Computed values

We ran r²SCAN+rVV10 on a single W adatom on Ta-substituted Mo(110) (Ta in 1/4 of the top layer) (remark: the added element's arrangement is assumed) and found that its distance to the nearest Mo atom (at its lowest site) is 2.42 Å, its height above the clean surface's outermost atom (at its lowest site) is 1.74 Å, its Bader charge (at its lowest site) is -0.27 e and its magnitude of its Hirshfeld spin moment (at its lowest site) is 0.00 μB.